At the RPBE against the same mixture level, TiTa4N5 (P63/mmc) (compare: mixture) shows an energy in RPBE above the mixture of its competing phases of 54 meV per atom. According to RPBE against the same mixture, hexagonal TaYN₂ (P6₃/mmc) (compare: mixture) has an energy in RPBE above the mixture of its competing phases of 20 meV per atom. According to RPBE against the same mixture, rhombohedral SrBaS₂ (R3̄m) (compare: mixture) has an energy in RPBE above the mixture of its competing phases of 12 meV per atom. At the RPBE against the same mixture level, orthorhombic CoWP (Pnma) (compare: mixture) shows an energy in RPBE above the mixture of its competing phases of -10 meV per atom. At the RPBE against the same mixture level, monoclinic ZrLuNS₂ (P2₁/c) (compare: mixture) shows an energy in RPBE above the mixture of its competing phases of 99 meV per atom. At the RPBE against the same mixture level, gamma-MoC (compare: mixture) shows an energy in RPBE above the mixture of its competing phases of 4 meV per atom. According to RPBE against the same mixture, rhombohedral Zr₃CuS₆ (R3̄) (compare: mixture) has an energy in RPBE above the mixture of its competing phases of 48 meV per atom. At the RPBE against the same mixture level, hexagonal OsHfAs (P6̄2m) (compare: mixture) shows an energy in RPBE above the mixture of its competing phases of 131 meV per atom. At the RPBE against the same mixture level, stumpflite (PtSb) (compare: mixture) shows an energy in RPBE above the mixture of its competing phases of -11 meV per atom. At the RPBE against the same mixture level, rhombohedral Re₂Hg₃O₈S₂ (R3̄m) (compare: mixture) shows an energy in RPBE above the mixture of its competing phases of -97 meV per atom. According to RPBE against the same mixture, NaCu3S2 (P-42m) (compare: mixture) has an energy in RPBE above the mixture of its competing phases of 12 meV per atom. According to RPBE against the same mixture, Li2MnO2 (P-3m1) (compare: mixture) has an energy in RPBE above the mixture of its competing phases of 125 meV per atom. According to RPBE against the same mixture, Cu2MnO4 (Imma) (compare: mixture) has an energy in RPBE above the mixture of its competing phases of 19 meV per atom. At the RPBE against the same mixture level, cubic Pt₂Cd₂O₇ (Fd3̄m) (compare: mixture) shows an energy in RPBE above the mixture of its competing phases of 27 meV per atom. According to RPBE against the same mixture, orthorhombic Ca₂SiB₇ (Pmc2₁) (compare: mixture) has an energy in RPBE above the mixture of its competing phases of 38 meV per atom. At the RPBE against the same mixture level, tetragonal Fe₂BaNaO₆ (P4/mmm) (compare: mixture) shows an energy in RPBE above the mixture of its competing phases of 156 meV per atom. At the RPBE against the same mixture level, rhombohedral Ac₂Ba₃Sb₂Se₃ (R3m) (compare: mixture) shows an energy in RPBE above the mixture of its competing phases of 40 meV per atom. According to RPBE against the same mixture, orthorhombic Al₂CsF₇ (Cmcm) (compare: mixture) has an energy in RPBE above the mixture of its competing phases of 2 meV per atom. At the RPBE against the same mixture level, cubic MoKO₃ (Pm3̄m) (compare: mixture) shows an energy in RPBE above the mixture of its competing phases of 133 meV per atom. According to RPBE against the same mixture, Fe2Sc3Al3O12 (Ia-3d) (compare: mixture) has an energy in RPBE above the mixture of its competing phases of 97 meV per atom. At the RPBE against the same mixture level, Rb2CaH4 (I4/mmm) (compare: mixture) shows an energy in RPBE above the mixture of its competing phases of -1 meV per atom. According to RPBE against the same mixture, rhombohedral Zn₃RuY₂ (R3̄m) (compare: mixture) has an energy in RPBE above the mixture of its competing phases of 6 meV per atom.